r2SCAN+rVV10 run on SiO₂(101) (α-cristobalite, 4.9 single silanols/nm²), band of the O-H stretch of hydrogen-bonded OH bonded to Si (the lower in wavenumber of 2 such; one mode per cell) at the reacting site after the step O-SiH3* + H2O → O-SiH2(OH)* + H2 (earlier: SiH3(NiPr2) binds at O-H and loses NiPr2 as HNiPr2), 1.6 nm² surface cell (remark: the product may have lower forms) finished: mean length of the stretching bonds = 0.979 Å, Cartesian force constant between the bond's two atoms (along the bond) = 41.1 eV/Å², hydrogen-bond length from H to O = 1.80 Å